At the r2SCAN+rVV10 level, Tl$_2$CePuS$_4$ (P2/m) shows an electron mass (at 2° from a) of 4.0 m_e, an electron mass (along b) of 11 m_e and an electron mass (at 2° from the normal to the ab plane) of 26 m_e.